## Cu3Si [I4/mmm]
DFT (r2SCAN) results
shortest Cu–Cu bond length: 2.52 Å
distance between the nearest copper and silicon atoms: 2.52 Å

## C12H11Cl2N5O2 [P-1, no. 2]
r2SCAN+rVV10 shifted to the HSE06 gap results
optical absorption edge at 1 μm⁻¹ (direct transitions only): 3.96 eV
theoretical optical absorption onset relative to Eg: 0.13 eV
optical absorption edge at 10 μm⁻¹ (direct transitions only): 3.96 eV
absorption coefficient at 589 nm from direct transitions: 0.00 per μm
photovoltaic efficiency limit of a 0.5 μm film from direct optical transitions: 0.0 %

## Sc5Co4Si10 [P4/mbm]
DFT (r2SCAN) results
unscreened Drude plasma energy: 2.99 eV
smallest eigenvalue of the unscreened plasma frequency tensor: 1.89 eV
lowest plasmon energy ħω_pl: 18.99 eV
fraction of incident sunlight absorbed by an opaque specimen: 47 %
visible light transmission (VLT) through a 10 nm film: 26 %
spectral width of the hyperbolic regime: 0.00 eV

## TiVMo4 [C2/m]
DFT (r2SCAN) results
n(Ti 3d) per atom summed over filled states: 2.8
centroid of the occupied Ti 3d PDOS (EF = 0): -1.61 eV
n(V 3d) per atom summed over filled states: 3.8
centroid of the occupied V 3d PDOS (EF = 0): -1.63 eV
n(Mo 4d) per atom summed over filled states: 5.3
centroid of the occupied Mo 4d PDOS (EF = 0): -2.23 eV

## Al5IrSc [P4/mmm, no. 123]
DFT (r2SCAN) results
density of states at the Fermi level: 0.27 per eV per atom

## K3Pu2S6Tl [C2/m, no. 12]
r2SCAN+rVV10 results
electron m* at 3° relative to the a axis: 5.6 m₀
me*[010]: 25 m₀

## HgKSbSe3 [P2_1/m, no. 11]
r2SCAN+rVV10 results
mean net atomic charge of K from Bader analysis: 0.82 e
mean net atomic charge of Hg from Bader analysis: 0.33 e
mean net atomic charge of Sb from Bader analysis: 1.05 e
mean net atomic charge of Se from Bader analysis: -0.73 e

## Co2MgNb [Fm-3m, no. 225]
DFT (r2SCAN) results
mean net atomic charge of Mg from Bader analysis: 1.57 e
mean net atomic charge of Nb from Bader analysis: 0.76 e
mean net atomic charge of Co from Bader analysis: -1.17 e

## Tl3Y2BiS6 [C2/m]
r2SCAN+rVV10 results
valence-band hole effective mass at an angle of 3° to the reciprocal axis c*: 0.29 m₀
hole effective mass mh* at 3° from [100]: 0.62 m₀
mh* along b: 0.64 m₀

## Ge2Ru2Y [I4/mmm, no. 139]
DFT (r2SCAN) results
ρλ product along the least favorable axis: 19.3 ×10⁻¹⁶ Ω m²

## Ga2MgPd2 [P4/mbm, no. 127]
DFT (r2SCAN) results
formation energy: -0.6 eV/atom

## BiCd2LuO6 [R-3, no. 148]
DFT (r2SCAN) results
me* (DOS): 0.23 m₀
CB effective density of states at 300 K: 2.8e+18 per cm³
energy separation to the next conduction band: 3.14 eV
hole effective mass mp*: 3.3 m₀
effective hole mass for density of states calculations: 9.3 m₀
Nv at 300 K: 7.1e+20 per cm³

## HfTi5 [P-62m, no. 189]
DFT (r2SCAN) results
formation energy: 0.0 eV/atom

## Br6CsSnY [P312, no. 149]
r2SCAN+rVV10 results
hole eff. mass (ab plane): 4.6 m₀
m*h,∥c: 12 m₀

## Bi2CaF8 [I4/mmm, no. 139]
r2SCAN shifted to the HSE06 gap with spin–orbit coupling results
long-wavelength refractive index: 1.70
electronic contribution to the dielectric constant: 2.90
real refractive index (589 nm): 1.73
birefringence Δn at long wavelengths: 0.033
optical anisotropy Δn (589 nm): 0.036
Abbe number: 33

## CaRh2Sb2 [C2/m, no. 12]
DFT (r2SCAN) results
abs. cross section per particle volume (small sphere in water, 400–700 nm): 18 μm²/μm³
abs. cross section per particle volume (small sphere in water, 700–1350 nm): 7.4 μm²/μm³